Calculated properties

* BaBeH4 in Pnma, no. 62: hybrid DFT (HSE06) calculated direct band gap 4.75 eV
* WIr in Pmma, no. 51: DFT (r2SCAN) mass per unit volume 20.89 g/cm^3, E_hull (compound itself excluded from the hull) 100 meV per atom, cohesion energy 7.75 eV atom⁻¹, DOS at EF 0.59 per eV per atom